MACE-MPA-0 (machine-learned potential) gives a Sc atom occupying a vanadium lattice site (Sc_{V}) in VZr₃C₄ (No. 221) (on 1 of 4 sublattice sites) a substitution energy of -1.5 eV.
PET-OMat-S+D3(BJ) (machine-learned potential) predicts that a Se atom occupying a Sb lattice site (Se_{Sb}) (next to 2 Ga and 2 In) in GaInSb₂ (No. 1) (on 1 of 18 sublattice sites) has a substitution energy of -0.5 eV.
PBEsol predicts that a Fe atom occupying a Co lattice site (Fe_{Co}) (next to 4 Co) in Co₂₃B₆ (No. 225) (on 1 of 23 sublattice sites) has a substitution energy of -0.4 eV.
PBE gives a Sn atom occupying an As lattice site (Sn_{As}) in Al₂PAs (No. 160) (+1.2% biaxial strain in the (0001) plane (cubic {111}), 1 in 7 substituted) a substitution energy of 2.7 eV.
rev-vdW-DF2 gives a Sb atom occupying a Ge lattice site (Sb_{Ge}) in GeBi₂Te₄ (No. 160) (on 1 of 4 sublattice sites) (remark: doubtful: it includes the strain energy of another functional's geometry) a substitution energy of 0.4 eV.
MACE-MPA-0+D3(BJ) (machine-learned potential) gives a Ge atom occupying an Al lattice site (Ge_{Al}) in Al₄ZnMgO₈ (No. 119) (on 1 of 8 sublattice sites) a substitution energy of 4.7 eV.
MS2 gives an Ag atom occupying a Cu lattice site (Ag_{Cu}) (site 2 of 2) in CuMgO₂ (No. 11) (on 1 of 8 sublattice sites) (remark: doubtful: it includes the strain energy of another functional's geometry) a substitution energy of 0.9 eV.
PBE gives In substituting for Si in TaSiC2 (P63mc) (1 in 8) a substitution energy of 1.7 eV.